{"compound": "Cs2RbSrBr5", "space_group": "Immm", "method": "r2SCAN+rVV10 shifted to the HSE06 gap", "index of refraction for a-polarized light (589 nm)": 1.65, "refractive index nb at 589 nm": 1.64, "refractive index nc at 589 nm": 1.66}